Calculated properties

Within r²SCAN, AgCo4CuTi2 (P4/mmm) (under 10 GPa) (remark: doubtful) is found to have a magnetization M of 0.2 Bohr magnetons per atom.
W2Ru (P-3m1) was studied in PBEsol, where its bulk modulus K equals 314 GPa.